Simulation summary

When a shorted capacitor of wurtzite AlN (0001) between CoSi2(110) electrodes (8 cation planes thick, fluorite-type CoSi2 strained to fit the film, abrupt single-domain model) is calculated with LDA on r2SCAN+rVV10 geometries (remark: the same calculation in r2SCAN+rVV10 missed its lab check; includes any change in the interface's bonding), the change in electron Schottky barrier height on polarization reversal (P away from minus toward the electrode) is -1.00 eV.

When a short-circuited W(110)/ZrO2(001)/W(110) capacitor with a polar Pca2_1 film (8 cation planes thick, bcc W strained to fit the film, abrupt single-domain model, polarization counted from cubic fluorite) is calculated with RPBE on r2SCAN+rVV10 geometries (remark: the same calculation in r2SCAN+rVV10 missed its lab check; includes any change in the interface's bonding), the change in electron Schottky barrier height on polarization reversal (P away from minus toward the electrode) is -0.13 eV.

When a shorted capacitor of polar (Pca21) Hf0.5Zr0.5O2 (001) between W(001) electrodes (8 cation planes thick, ordered alloy, bcc W strained to fit the film, abrupt single-domain model, polarization counted from cubic fluorite) is calculated with TASK on r2SCAN+rVV10 geometries (remark: the same calculation in r2SCAN+rVV10 missed its lab check; the electrode is strained by up to 5.2%; includes any change in the interface's bonding), the change in electron Schottky barrier height on polarization reversal (P away from minus toward the electrode) is -0.24 eV.

When a SrIrO3/t-KNbO3 (P4mm)/SrIrO3 (001) junction with SrO-terminated electrodes at zero bias (short circuit) (17 cation planes thick, ending in NbO2, cubic perovskite SrIrO3 strained to fit the film, abrupt single-domain model) is calculated with PBEsol on r2SCAN+rVV10 geometries (remark: the same calculation in r2SCAN+rVV10 missed its lab check; sensitive to the k-mesh; carriers spilled into the film in r2SCAN+rVV10, so barriers and fields reflect a pinned band edge, not the interface; includes any change in the interface's bonding), the change in electron Schottky barrier height on polarization reversal (P away from minus toward the electrode) is 0.46 eV.

When (0001)-oriented wurtzite AlN between shorted (111)-oriented platinum electrodes (12 cation planes thick, fcc Pt strained to fit the film, abrupt single-domain model) is calculated with PBEsol with a finer k-mesh on r2SCAN+rVV10 geometries (remark: the same calculation in r2SCAN+rVV10 missed its lab check; an electrode reconstructed; includes any change in the interface's bonding), the change in electron Schottky barrier height on polarization reversal (P away from minus toward the electrode) is 0.04 eV.

When ferroelectric t-PbTiO3(001) (P4mm) between (001)-oriented silver plates with no voltage across them (17 cation planes thick, ending in PbO, fcc Ag strained to fit the film, abrupt single-domain model) is calculated with RPBE on r2SCAN+rVV10 geometries (remark: the same calculation in r2SCAN+rVV10 missed its lab check; the electrode is strained by up to 5.0%; sensitive to the k-mesh; a band edge is near the Fermi level in r2SCAN+rVV10, so carriers may spill into the film; includes any change in the interface's bonding), the change in electron Schottky barrier height on polarization reversal (P away from minus toward the electrode) is 1.37 eV.

When (0001)-oriented wurtzite Al0.75Sc0.25N between shorted (111)-oriented nickel electrodes (8 cation planes thick, ordered alloy with zigzag chains of the rarer cation, fcc Ni strained to fit the film, abrupt single-domain model) is calculated with LDA on r2SCAN+rVV10 geometries (remark: the same calculation in r2SCAN+rVV10 missed its lab check; includes any change in the interface's bonding), the change in electron Schottky barrier height on polarization reversal (P away from minus toward the electrode) is -0.26 eV.

When a short-circuited Ta(110)/Hf0.5Zr0.5O2(001)/Ta(110) capacitor with a polar Pca2_1 film (8 cation planes thick, ordered alloy, bcc Ta strained to fit the film, abrupt single-domain model, polarization counted from cubic fluorite) is calculated with LDA on r2SCAN+rVV10 geometries (remark: the same calculation in r2SCAN+rVV10 missed its lab check; includes any change in the interface's bonding), the change in electron Schottky barrier height on polarization reversal (P away from minus toward the electrode) is -0.32 eV.

We ran LDA on r2SCAN+rVV10 geometries on a shorted capacitor of wurtzite AlN (0001) between Ni-ended NiSi2(001) electrodes (8 cation planes thick, fluorite-type NiSi2 strained to fit the film, abrupt single-domain model) (remark: the same calculation in r2SCAN+rVV10 missed its lab check; an electrode reconstructed; includes any change in the interface's bonding) and found that its change in electron Schottky barrier height on polarization reversal (P away from minus toward the electrode) is 0.70 eV.

We ran TASK on r2SCAN+rVV10 geometries on (0001)-oriented wurtzite Al0.67Sc0.33N between shorted (110)-oriented molybdenum electrodes (8 cation planes thick, ordered alloy with zigzag chains of the rarer cation, bcc Mo strained to fit the film, abrupt single-domain model, with 2/3 N added for each outermost cation at its top interface, at the top electrode) (remark: the same calculation in r2SCAN+rVV10 missed its lab check; an electrode reconstructed; includes any change in the interface's bonding) and found that its change in electron Schottky barrier height on polarization reversal (P away from minus toward the electrode) is 0.21 eV.

When a shorted capacitor of wurtzite Al0.75Sc0.25N (0001) between Zr-ended ZrB2(0001) electrodes (8 cation planes thick, ordered alloy with zigzag chains of the rarer cation, AlB2-type ZrB2 strained to fit the film, abrupt single-domain model) is calculated with TASK on r2SCAN+rVV10 geometries (remark: the same calculation in r2SCAN+rVV10 missed its lab check; carriers spilled into the film in r2SCAN+rVV10, so barriers and fields reflect a pinned band edge, not the interface; includes any change in the interface's bonding), the change in electron Schottky barrier height on polarization reversal (P away from minus toward the electrode) is -2.20 eV.

When a short-circuited Ru(0001)/Hf0.5Zr0.5O2(111)/Ru(0001) capacitor with a polar Pca2_1 film (6 cation planes thick, ordered alloy, hcp Ru strained to fit the film, abrupt single-domain model, polarization counted from cubic fluorite, with 1/2 O removed for each outermost cation at its top interface, at the top electrode) is calculated with TASK on r2SCAN+rVV10 geometries (remark: the same calculation in r2SCAN+rVV10 missed its lab check; includes any change in the interface's bonding), the change in electron Schottky barrier height on polarization reversal (P away from minus toward the electrode) is 0.03 eV.

We ran r2SCAN+rVV10 on (0001)-oriented wurtzite Al0.67Sc0.33N between short-circuited carbon-terminated TaC(111) electrodes (8 cation planes thick, ordered alloy with zigzag chains of the rarer cation, rock-salt TaC strained to fit the film, abrupt single-domain model) (remark: this method missed its lab check; includes any change in the interface's bonding) and found that its change in electron Schottky barrier height on polarization reversal (P away from minus toward the electrode) is -0.42 eV, its thick-film-scaled change in the interfacial barrier EC − EF on ferroelectric switching (P away from minus toward the electrode) is -0.41 eV and its eff. screening length is -0.017 angstrom.

We ran LDA on r2SCAN+rVV10 geometries on (0001)-oriented wurtzite AlN between shorted (111)-oriented copper electrodes (8 cation planes thick, fcc Cu strained to fit the film, abrupt single-domain model) (remark: the same calculation in r2SCAN+rVV10 missed its lab check; includes any change in the interface's bonding) and found that its change in electron Schottky barrier height on polarization reversal (P away from minus toward the electrode) is 0.41 eV.

We ran LDA on r2SCAN+rVV10 geometries on the Cr(111)/Pca2_1-Hf0.5Zr0.5O2(111)/Cr(111) junction in short circuit (6 cation planes thick, ordered alloy, bcc Cr strained to fit the film, abrupt single-domain model, polarization counted from cubic fluorite) (remark: the same calculation in r2SCAN+rVV10 missed its lab check; the electrode is strained by up to 6.0%; sensitive to spin; includes any change in the interface's bonding) and found that its change in electron Schottky barrier height on polarization reversal (P away from minus toward the electrode) is -0.35 eV.

We ran PBEsol with a finer k-mesh on r2SCAN+rVV10 geometries on a shorted capacitor of polar (Pca21) Hf0.5Zr0.5O2 (001) between Mo(110) electrodes (8 cation planes thick, ordered alloy, bcc Mo strained to fit the film, abrupt single-domain model, polarization counted from cubic fluorite, with 1/2 O removed and 1/2 F added for each outermost cation at its top interface, at the top electrode) (remark: the same calculation in r2SCAN+rVV10 missed its lab check; includes any change in the interface's bonding) and found that its change in electron Schottky barrier height on polarization reversal (P away from minus toward the electrode) is 0.03 eV.